First-principles data

Formula	Symmetry	Case	Theory	Remark	Result	lab value
BaSr2CaSe4	P2/m, No. 10	-3% uniaxial strain along [100], other dimensions held	DD-RSH-CAM	-	calculated Eg (direct) 3.454 eV	-
TaW2CN2	Cm	-	PBEsol	-	K0 393 GPa	-
TaNb3CN	Imm2, No. 44	-	PET-OMAD-S (machine-learned potential)	-	heat of formation -0.8 eV atom⁻¹	-
Cs4KCuO2Se	P4/mmm, No. 123	-	HSE06	-	calculated band-gap energy 2.1 eV	-
MgZn4SeTe4	Imm2, No. 44	-	PBEsol	doubtful	average ε∞ 8.038; orientationally averaged refractive index in the long-wavelength limit 2.835	-
Mo2WAl9	Fmmm, No. 69	-	WC	-	mean density of states in a window of roughly ±0.4 eV centred on EF 0.459 states/eV per atom	-
bromellite (beryllia)	-	-1% uniaxial strain along [11-20]	HSE06	-	calculated Eg (direct) 9.588 eV	unstrained BeO (P63mc): band gap = 10.59 eV (ground-state structure, not zinc-blende)
ScInAlN3	P-3m1	-	PET-OMAD-S (machine-learned potential)	-	softest optical mode frequency at q = 0 (negative if unstable) 85.43 cm^-1; directionally averaged lattice thermal conductivity κL at 300 K 8.349 W/(m K); 300 K lattice thermal conductivity (LTC) transverse to the c axis 8.783 W/(m K); c-axis component of the lattice thermal conductivity tensor at 300 K 7.479 W/(m K); average κL at 300 K (isotopically pure) 8.353 W/(m K)	-
HfTiSn2S4Se4	P1, No. 1	-	r2SCAN	-	calculated band-gap energy 0.0 eV	-
CoAlSb	F-43m, No. 216	-	LDA	-	atomic volume 16 Å^3/atom	-
Cd4S2TeSe	I-4m2	-	TM	-	mean density of states in a window of roughly ±0.4 eV centred on EF 0.232 states/eV per atom	-
BeZnTe2	Pmc21, No. 26	-	r2SCAN	-	CBM effective mass 0.32 m_e	-
Sc3Au2Zn	P4/mmm, No. 123	-	vdW-DF-cx	-	mean density of states in a window of roughly ±0.2 eV centred on EF 0.771 states/eV per atom	-
LaLuFe2O6	R32	-	HSE06	-	magnetization M 1.0 μB/atom	-
Mo3S5Te	P3m1	-	GFN1-xTB (tight binding)	doubtful: it relaxed to a cell whose proportions differ from the given one's by over 8%	atomic volume 18 Å^3/atom	-
InGaPAs	P3m1, No. 156	+1.6% biaxial strain in the (10-10) plane, other dimensions held	HSE06	-	calculated band-gap energy 0.6 eV	-